Ag2Cu5(11-20) slab (No. 166), 5.3 Å thick film | DFT-r2SCAN | average nearest-neighbor distance ⟨dNN⟩: 2.477 Å | film thickness t from the outermost nuclear positions: 4.445 Å | minimum distance between any two atoms: 2.403 Å
RuAsTe(001) slab (No. 14), 5.9 Å thick film | DFT-r2SCAN | average nearest-neighbor distance ⟨dNN⟩: 2.432 Å | film thickness t from the outermost nuclear positions: 4.107 Å | minimum distance between any two atoms: 2.355 Å
InAl4PSb4(100) slab (No. 82), 9.6 Å thick film | DFT-r2SCAN | average nearest-neighbor distance ⟨dNN⟩: 2.592 Å | film thickness t from the outermost nuclear positions: 8.827 Å | minimum distance between any two atoms: 2.393 Å
MnB4(010) slab (No. 58), 10.7 Å thick film | DFT-PBEsol | average nearest-neighbor distance ⟨dNN⟩: 1.750 Å | film thickness t from the outermost nuclear positions: 10.02 Å | minimum distance between any two atoms: 1.622 Å
Pd4Au5(110) slab (No. 139), 12.0 Å thick film | DFT-r2SCAN | average nearest-neighbor distance ⟨dNN⟩: 2.817 Å | film thickness t from the outermost nuclear positions: 10.06 Å | minimum distance between any two atoms: 2.796 Å
YScGa, thin film exposing the (100) face, slab thickness of about 8 Å, indexed in the ordered cell, Ga atoms nearest the surface replaced with Al | DFT-PBEsol | average nearest-neighbor distance ⟨dNN⟩: 2.860 Å | vertical distance between the top and bottom atoms: 7.032 Å | separation between a replacement atom and the closest atom in the rest of the thin film: 2.740 Å
Sr2Pt2Al3(001) slab (No. 12), 12.9 Å thick film | DFT-r2SCAN | average nearest-neighbor distance ⟨dNN⟩: 2.689 Å | film thickness t from the outermost nuclear positions: 11.46 Å | minimum distance between any two atoms: 2.484 Å
ScZrPtPd (F-43m), (110) surface, 4.6 Å film | DFT-r2SCAN | average nearest-neighbor distance ⟨dNN⟩: 2.668 Å | film thickness t from the outermost nuclear positions: 2.546 Å | minimum distance between any two atoms: 2.657 Å
ordered ScAs0.5Sb0.5(110) slab (No. 123), 16.9 Å thick film | DFT-r2SCAN | average nearest-neighbor distance ⟨dNN⟩: 2.785 Å | film thickness t from the outermost nuclear positions: 14.85 Å | minimum distance between any two atoms: 2.650 Å
Nb2WRuO8(010) slab (No. 65), 6.9 Å thick film | DFT-r2SCAN | average nearest-neighbor distance ⟨dNN⟩: 1.925 Å | film thickness t from the outermost nuclear positions: 6.716 Å | minimum distance between any two atoms: 1.792 Å
FePt4Pd(110) slab (No. 123), 7.7 Å thick film | DFT-PBEsol | average nearest-neighbor distance ⟨dNN⟩: 2.645 Å | film thickness t from the outermost nuclear positions: 5.937 Å | minimum distance between any two atoms: 2.573 Å
Sc4PtNi3(11-20) slab (No. 166), 8.9 Å thick film | DFT-r2SCAN | average nearest-neighbor distance ⟨dNN⟩: 2.608 Å | film thickness t from the outermost nuclear positions: 6.846 Å | minimum distance between any two atoms: 2.517 Å
Pd2In3, (100) film, about 11 Å thick, with Tl for the outermost In | DFT-PBEsol | average nearest-neighbor distance ⟨dNN⟩: 2.706 Å | vertical distance between the top and bottom atoms: 10.29 Å | separation between a replacement atom and the closest atom in the rest of the thin film: 2.907 Å
TaW3Mo4(010) slab (No. 71), 4.5 Å thick film | DFT-r2SCAN | average nearest-neighbor distance ⟨dNN⟩: 2.584 Å | film thickness t from the outermost nuclear positions: 2.583 Å | minimum distance between any two atoms: 2.513 Å
TiSnS3Se (No. 6), free-standing 2D crystal, number of layers: 2 | HSE06+D3 | average nearest-neighbor distance ⟨dNN⟩: 2.465 Å | vertical distance between the top and bottom atoms: 9.264 Å | mean spacing of neighbouring layers: 6.165 Å
MgZn3O4, (100) film, about 11 Å thick, with Sn for the outermost Zn | DFT-PBEsol | average nearest-neighbor distance ⟨dNN⟩: 2.073 Å | vertical distance between the top and bottom atoms: 10.45 Å | separation between a replacement atom and the closest atom in the rest of the thin film: 2.192 Å
VTe4(100) slab (No. 124), 19.1 Å thick film | DFT-PBEsol | average nearest-neighbor distance ⟨dNN⟩: 2.778 Å | film thickness t from the outermost nuclear positions: 16.87 Å
Ta8Ru(110) slab (No. 139), 20.7 Å thick film | DFT-r2SCAN | average nearest-neighbor distance ⟨dNN⟩: 2.784 Å | film thickness t from the outermost nuclear positions: 18.42 Å | minimum distance between any two atoms: 2.695 Å
TiTa (Cmmm), (010) surface, 8.0 Å film | DFT-r2SCAN | average nearest-neighbor distance ⟨dNN⟩: 2.785 Å | film thickness t from the outermost nuclear positions: 6.246 Å | minimum distance between any two atoms: 2.767 Å
HfNbAg, thin film exposing the (100) face, t ≈ 8 Å, outermost Ag atoms replaced with Cu | DFT-PBEsol | average nearest-neighbor distance ⟨dNN⟩: 2.724 Å | vertical distance between the top and bottom atoms: 6.471 Å | separation between a replacement atom and the closest atom in the rest of the thin film: 2.652 Å
Au8Sb(110) slab (No. 139), 12.6 Å thick film | DFT-r2SCAN | average nearest-neighbor distance ⟨dNN⟩: 2.864 Å | film thickness t from the outermost nuclear positions: 10.64 Å | minimum distance between any two atoms: 2.829 Å
Rb2TeBr4I2 (I4/m), (101) surface, 6.4 Å film | DFT-HSE06 | average nearest-neighbor distance ⟨dNN⟩: 2.946 Å | film thickness t from the outermost nuclear positions: 3.670 Å | minimum distance between any two atoms: 2.714 Å
KCd2Zn2As3(11-20) slab (No. 166), 6.3 Å thick film | DFT-HSE06 | average nearest-neighbor distance ⟨dNN⟩: 2.625 Å | film thickness t from the outermost nuclear positions: 4.906 Å | minimum distance between any two atoms: 2.370 Å
K2TeBr4I2(001) slab (No. 12), 6.4 Å thick film | DFT-HSE06 | average nearest-neighbor distance ⟨dNN⟩: 2.902 Å | film thickness t from the outermost nuclear positions: 4.253 Å | minimum distance between any two atoms: 2.713 Å